Simulation summary

harmonic transition-state theory on optB88-vdW//rev-vdW-DF2 gives the reaction CH3C(O)CHC(CH2)O* → CH3C(O)CHCCH2* + O* on Mo(321) (remark: the same calculation in rev-vdW-DF2 missed its lab check on barriers) a log10 of the forward rate constant in s⁻¹ at 200 °C of 7.6, a log10 of the forward rate constant in s⁻¹ at 300 °C of 8.6, a log10 of the forward rate constant in s⁻¹ at 400 °C of 9.4 and a log10 of the site-normalized backward rate constant in s⁻¹ at unit coverages, 300 °C of -3.0.

harmonic transition-state theory on r2SCAN+rVV10//rev-vdW-DF2 gives the reaction Ru(chd)(CO)3* → Ru(CO)3* + chd* on Ru(0001) precovered with 1.3 chd per nm² (1.59 nm² cell, chd: 1,3-cyclohexadiene) (remark: the same calculation in rev-vdW-DF2 missed its lab check on clean surfaces' barriers; the search may have missed a lower arrangement of the layer; may be too fast, as any rise to the separated fragments isn't counted) a log10 of the forward rate constant in s⁻¹ at 200 °C of 1.8, a log10 of the forward rate constant in s⁻¹ at 300 °C of 4.0, a log10 of the forward rate constant in s⁻¹ at 400 °C of 5.6 and a decadic logarithm of the reactive sticking coefficient at 300 °C in the absence of blocking by the layer of 0.0.